Simulation summary

According to HSE06, sulfur substituting for carbon (site 6 of 7) in 21R-SiC in R3m, No. 160 (14.3% S-doped) (remark: doubtful) has a calculated widest band gap in the vicinity of the Fermi level of 0.204 eV. As measured, undoped SiC (21R, R3m) has a band gap of 2.86 eV (exciton energy gap, at 4.2 or 6 K).
According to r2SCAN+rVV10, rhenium substituting for manganese in Ge$_{2}$MnSe$_{4}$ in R-3m, No. 166 (1 in every 4 substituted) (remark: doubtful: two programs disagree under rVV10) has a spin polarization around the Fermi energy of 31.16 % and a net spin magnetic moment per cell of 13.15 μ_B.
At the r²SCAN level, a neutral germanium vacancy (site 2 of 4) in Ge$_{2}$Si in C2, No. 5 (24-atom simulation cell) shows an average outward movement of the atoms coordinating the defect site of 0.210 Å and a maximum host-atom displacement of 0.887 Å.
At the r²SCAN level, Zr$_{2}$CoGa in P2$_{1}$/m, No. 11 shows a minimum atomic pair distance r$_{min}$ of 2.559 Å.
According to PBEsol, the (100) surface of Ga4AlSb5 in I-4m2 (6.5 Å film) has a calculated bandgap energy of 0.00 eV. Measurements on Al0.2Ga0.8Sb (alloy, F-43m) find a band gap of 0.94 eV (300 K, cast ingot, p-type 8.6e17 to 2.8e18 cm-3, optical).
According to PBEsol, a (11-20)-oriented surface of Si$_{3}$CGe$_{2}$ in P3m1, No. 156 (film thickness 3.6 Å) has an ionization potential of 4.94 eV.
According to WC, Sc$_{2}$HfRu$_{3}$ in P4/mmm, No. 123 has a density of states within about 0.2 eV of the Fermi energy of 0.640 states/eV per atom.
At the r²SCAN level, ordered Hf$_{0.5}$Ti$_{1.5}$Sn in Amm2, No. 38 shows a volume of 19.2 Å^3/atom.
According to r2SCAN+rVV10, a (101)-oriented surface of V$_{5}$Cr$_{4}$Zn in P4/mmm, No. 123 (film thickness 11.4 Å) has an E$_{surf}$ of 3.39 J m⁻².
According to PBEsol, a (11-20)-oriented surface of TiZnGa in P6$_{3}$/mmc, No. 194 (film thickness 6.3 Å) has a density of states within about 0.2 eV of the Fermi energy of 0.917 states/eV per atom.
At the HISS level, a neutral sulfur vacancy (next to 3 Ga) in AgGa$_{2}$S$_{3}$I in P1, No. 1 (35-atom simulation cell) shows a calculated widest band gap in the vicinity of the Fermi level of 1.930 eV and a calculated occupied-unoccupied gap of 1.930 eV.
According to PBEsol, a neutral lanthanum vacancy in LaPtSb in P6$_{3}$mc, No. 186 (24-atom simulation cell) has a density of states within about 0.4 eV of the Fermi energy of 0.510 states/eV per atom.
According to N12, CaAg$_{3}$Ga$_{2}$ in P6/mmm, No. 191 has a density of states within about 0.4 eV of the Fermi energy of 0.398 states/eV per atom.
At the HSE06 level, a (111)-oriented surface of Mn$_{8}$N in Fm-3m, No. 225 (film thickness 8.2 Å) (remark: doubtful: the run may have ended in a false, metastable or unconverged electronic or spin state) shows a max. atomic spin moment m$_{s}$ of 3.952 μ_B.
According to PET-OMat-S (machine-learned potential), Sc$_{4}$Ni$_{3}$PtSe$_{14}$ in R-3m, No. 166 has a polycrystalline shear modulus in the Voigt-Reuss-Hill approximation of 26.97 GPa, an E$_{VRH}$ of 72.91 GPa, a maximum zone-centre phonon frequency ω$_{max}$ of the modelled cell of 271.8 cm-1, a formation energy referenced to the Fd-3m phases of Sc$_{2}$Ni$_{2}$Se$_{7}$ and Sc$_{2}$Pt$_{2}$Se$_{7}$ of 1.739 meV/atom, a ν$_{H}$ of 0.351 and an aggregate compressional wave velocity V$_{P}$ of 4.475 km s⁻¹.
At the r2SCAN+D3(BJ) level, Sc$_{2}$In$_{4}$Te$_{5}$S$_{3}$ in Pm, No. 6 shows an E$_{form}$ of -0.88 eV/atom.